With r2SCAN, we obtain for HfRuP (P-62m) a mean net atomic charge of Hf from Bader analysis of 1.71 e, a mean net atomic charge of Ru from Bader analysis of -0.52 e and a mean net atomic charge of P from Bader analysis of -1.19 e.

Calculations on CrMnB (C2/m, #12) with r2SCAN yield a bulk modulus B of 176 GPa.

Calculations on WO₂ (tungsten(IV) oxide) (Fm3̄m, #225) with r2SCAN+U yield an average electron effective mass of 1.10 m_e.

With r2SCAN+rVV10, we obtain for CaGa₄Se₇ (Pmn2₁, #31) a nearest-neighbour Ga–Se distance of 2.37 Å and a nearest-neighbour Ca–Se distance of 2.89 Å.

Calculations on C16H19BrO3S (P-1) with r2SCAN+rVV10 yield an average Bader volume of C of 9.1 Å3, an average Bader volume of H of 6.7 Å3, an average Bader volume of O of 16.8 Å3, an average Bader volume of S of 6.7 Å3 and an average Bader volume of Br of 34.3 Å3.

Calculations on the 193Ir Mössbauer spectrum of SrIrIO₆ (P312, #149) with r2SCAN yield an isomer shift at Ir nuclei with respect to a metallic Ir absorber of -1.63 mm/s.

Calculations on C₂₀H₂₀CuN₁₀O₈ (P1̄, #2) with r2SCAN+rVV10 yield an onset of opposite-spin states below the top of the valence band of 0.00 eV and an opposite-spin conduction band edge above the CBM of 1.73 eV.

With r2SCAN+rVV10, we obtain for La4Sb2AsTe (P2/m) a Re εr at 633 nm wavelength of 9.4 and an imaginary part of the dielectric function at 633 nm of 7.7.